crystal	symmetry	case	functional	result
ordered Mg0.75Zn0.25O	Pm-3m	-3% strain applied along the [111] axis	QSGW	computed bandgap 6.35 eV
W2NbB2	P4/mbm	-	r2SCAN	enthalpy of formation -0.37 eV/atom